formula, case, functional, remark, result
reaction [Sn(OH)6]²⁻ + H4SiO4 ⇌ [Sn(H3SiO4)(OH)5]²⁻ + H2O in aqueous solution, "ligand, in any protonation state: silicate", LC-ωPBE-D3(BJ)/SMD//B3LYP-D4 with no outer waters, "not checked against measurements, and ωB97M-V/SMD's mean absolute error on binding constants is 8.1 log units", logarithmic equilibrium constant log K at 25 °C 6.3
binding of C6H6O to [MoO4]²⁻ in water to give [MoO3(C6H5O)(OH)]²⁻, "ligand, in any protonation state: phenolate", DLPNO-CCSD(T)/CBS//B3LYP-D4 plus ωB97M-V/SMD solvation with no outer waters, "not checked against measurements, and ωB97M-V/SMD's mean absolute error on binding constants is 8.1 log units", logarithmic equilibrium constant log K at 25 °C -8.7
binding of C2H5NO2 to [Ge(OH)4] in water to give [Ge(C2H4NO2)(OH)3(H2O)], "ligand, in any protonation state: glycinate", ωB97M-V/C-PCM//B3LYP-D4 with no outer waters, "not checked against measurements, and ωB97M-V/SMD's mean absolute error on binding constants is 8.1 log units", logarithmic equilibrium constant log K at 25 °C 0.0
"formation of [SnCl4(H2O)2] and H2O from [SnCl3(OH)(H2O)2], Cl⁻ and H⁺ in aqueous solution", -, ωB97M-V/SMD//B3LYP-D4 with no outer waters and a literature proton hydration energy, "not checked against measurements, and ωB97M-V/SMD's mean absolute error on binding constants is 8.1 log units", logarithmic equilibrium constant log K at 25 °C 4.9; standard Gibbs free energy change for the reaction at 25 °C -28.1 kJ/mol
the aqueous equilibrium [RuO(H2O)5]²⁺ + NH3 ⇌ [RuO(NH3)(H2O)4]²⁺ + H2O, -, LC-ωPBE-D3(BJ)/SMD//B3LYP-D4 with no outer waters, "not checked against measurements, and ωB97M-V/SMD's mean absolute error on binding constants is 8.1 log units", logarithmic equilibrium constant log K at 25 °C 13.4
binding of C2H5NO2 to [WO4]²⁻ in water to give [WO3(C2H4NO2)(OH)]²⁻, "ligand, in any protonation state: glycinate", ωB97M-V/C-PCM//B3LYP-D4 with no outer waters, "not checked against measurements, and ωB97M-V/SMD's mean absolute error on binding constants is 8.1 log units", logarithmic equilibrium constant log K at 25 °C 2.6
the aqueous equilibrium [Ti(OH)4(H2O)2] + CH4N2O ⇌ [TiO(CH4N2O)(OH)2(H2O)2] + H2O, "ligand, in any protonation state: urea", r²SCAN-D4/SMD//B3LYP-D4 with 12 explicit outer waters, "not checked against measurements, and ωB97M-V/SMD's mean absolute error on binding constants is 1.8 log units", logarithmic equilibrium constant log K at 25 °C 2.3
aqueous equilibrium [Zr(OH)4(H2O)2] + H2NSO3⁻ + H⁺ ⇌ [Zr(H2NSO3)(OH)3(H2O)3], "ligand, in any protonation state: sulfamate", r²SCAN-D4/SMD//B3LYP-D4 with 12 explicit outer waters, "not checked against measurements, and ωB97M-V/SMD's mean absolute error on binding constants is 1.8 log units", logarithmic equilibrium constant log K at 25 °C 4.7
uptake of one C4H6O5 molecule by [Ti(OH)4(H2O)2](aq) to produce [Ti(C4H3O5)(OH)(H2O)2](aq) with loss of 3 H2O, "ligand, in any protonation state: L-malate", ωB97M-V/C-PCM//B3LYP-D4 with no outer waters, "not checked against measurements, and ωB97M-V/SMD's mean absolute error on binding constants is 8.1 log units", logarithmic equilibrium constant log K at 25 °C 9.5
conversion of [Si(OH)4] to [Si(C6H5O)(OH)3] in water with uptake of C6H6O and release of H2O, "ligand, in any protonation state: phenolate", ωB97M-V/SMD//B3LYP-D4 with 12 explicit outer waters, "not checked against measurements, and ωB97M-V/SMD's mean absolute error on binding constants is 1.8 log units", logarithmic equilibrium constant log K at 25 °C -2.1; standard Gibbs free energy change for the reaction at 25 °C 12.0 kJ/mol
reaction [Zr(OH)4(H2O)2] + NCS⁻ + H⁺ ⇌ [Zr(NCS)(OH)3(H2O)2] + H2O in aqueous solution, "ligand, in any protonation state: thiocyanate", PBE0-D3(BJ)/SMD//B3LYP-D4 with no outer waters and a literature proton hydration energy, "not checked against measurements, and ωB97M-V/SMD's mean absolute error on binding constants is 8.1 log units", logarithmic equilibrium constant log K at 25 °C 11.7
the aqueous equilibrium [MoOF3(OH)(H2O)]⁻ + HF ⇌ [MoOF4(H2O)]⁻ + H2O, -, ωB97M-V/SMD//B3LYP-D4 with no outer waters, "not checked against measurements, and ωB97M-V/SMD's mean absolute error on binding constants is 8.1 log units", logarithmic equilibrium constant log K at 25 °C 6.8; standard Gibbs free energy change for the reaction at 25 °C -38.8 kJ/mol